Calculated properties

compound & symmetry & case & theory & quadrupole coupling eQVzz/h of ⁷⁵As [MHz] & field-gradient asymmetry η & net spin on the atom (in its Voronoi cell) [electrons] & net s spin on the atom (in its PAW sphere) [electrons] & net p spin on the atom (in its PAW sphere) [electrons] & net d spin on the atom (in its PAW sphere) [electrons] \\
\hline
zinc-blende GaAs & F-43m & B on Ga's site next to a vacancy of Ga, charge -2, spin 1/2, about Cs symmetry, nucleus: As with 3 Ga at 2.42 to 2.45 Å, 3.78 Å from the atom with the most spin, mean of 2 alike & hybrid DFT (HSE06) & -50.0 & 0.28 & 0.037 & 0.005 & 0.018 & 0.001 \\